Computed values

1. ScBeC [P-6m2]: r2SCAN theoretical band-gap energy 0.0 eV
2. Cs2Sn2Ge2O7 [P-3m1]: r2SCAN net magnetic moment μ 0.0 μB per atom
3. CsB<sub>3</sub>O<sub>5</sub> [P4<sub>1</sub>]: r2SCAN net magnetic moment μ 0.0 μB per atom
4. Sr<sub>2</sub>Ga<sub>2</sub>I [P6<sub>3</sub>/mmc]: PBEsol electrical resistivity at 300 K 95 μΩ·cm